Compound  Space group  Case  Theory  Remark  Isotropic hyperfine parameter a(⁶⁹Ga) [MHz]  ⁶⁹Ga anisotropic hyperfine parameter b (A∥ = a + 2b) [MHz]
wurtzite GaN  P63mc  Ca on Ga's site next to Li on Ga's site, charge -2, spin 1/2, about Cs symmetry, nucleus: Ga with 4 N at 1.92 to 1.96 Å, 4.65 Å from the atom with the most spin, mean of 2 alike  PBEsol on HSE06 geometries  the isotropic part lacks core polarization  1.05  1.90